[rev-vdW-DF2] transition-state structure for C diffusing into the Mo(111) slab, 1.9 C atoms per nm², between the lowest-energy surface and subsurface (depth ≤ 2.15 Å) sites: frozen-host vibration frequency of the carbon atom for the softer of its two modes transverse to the path = 587 cm⁻¹, frequency ν of the stiffer of the two C vibrations perpendicular to the diffusion path, host held fixed = 705 cm⁻¹
[r²SCAN] excess carbon atom in a-Ir₄₅Ta₅₅, in one cell, at the highest saddle of the easiest endless path, with nearby atoms Ir 1.99, Ta 2.07, Ta 2.22, Ta 2.24, Ta 2.45 Å away (remark: a learned potential made the glass; no mode is imaginary here, as the unstable one also moves the host): lowest of the three C vibrational frequencies with host atoms fixed = 218 cm⁻¹, frequency of the second-lowest of the three carbon vibrational modes with the host held fixed = 506 cm⁻¹, highest of the three C vibrational frequencies with host atoms fixed = 716 cm⁻¹